First-principles data

Pnma YScO₃(001)/Amm2 KNbO₃(010) interface
functional: r2SCAN+rVV10 with HSE06 band edges
valence band discontinuity ΔEv (positive if higher in YScO₃): 0.51 eV
conduction band discontinuity ΔEc (positive if higher in YScO₃): 3.52 eV